First-principles data

formula, symmetry, case, functional, remark, result
rhombohedral HfNbCN, "R3m, #160", -, AM05, -, D(E) averaged from about 0.4 eV below to about 0.4 eV above E_F 0.326 states/eV per atom
monoclinic Pb4CdS4Se, "Cm, #8", -, GGA-PBEsol, -, formation energy per atom -0.5 eV per atom
Ti2Pt2AlP, R3m, "Co substituting for Pt (next to 1 Al, 3 P and 4 Ti), 1 in 8", GGA-PBE, "doubtful: the moment doesn't fit the electron count, so bands are partly filled on this k-mesh", total spin moment m_s of the cell 0.778 μB; maximum atom-resolved spin moment 0.111 μB
hexagonal NbWSe2Te2, "P-6m2, #187", -, optB88-vdW, doubtful, D(E) averaged from about 0.4 eV below to about 0.4 eV above E_F 0.495 states/eV per atom
orthorhombic tungsten molybdenum silicide WMoSi4, "Cmmm, #65", "(010) surface plane, film thickness 3.9 Å", GGA-PBEsol, -, avg. NN distance r_NN 2.493 Å; slab thickness between the outermost nuclei 2.454 Å; minimum nearest-neighbour distance 2.454 Å
rhombohedral scandium indium oxide ScInO3, "R-3, #148", -, SCAN, doubtful: it includes the strain energy of another functional's geometry, formation energy per atom -2.9 eV per atom
rhombohedral potassium lithium aluminum hydride K2LiAlH6, "R-3m, #166", "substitutional cadmium impurity at the lithium site, 1/4 substitution", GGA-PBE, doubtful, calculated maximum bandgap in the neighbourhood of the Fermi energy 0.853 eV
rhombohedral CoAg intermetallic, "R-3m, #166", "(11-20) surface plane, film thickness 4.0 Å", GGA-PBE, -, D(E) averaged from about 0.2 eV below to about 0.2 eV above E_F 1.046 states/eV per atom; spin polarization ratio near the Fermi energy -69.84 %; maximum atom-resolved spin moment 1.986 μB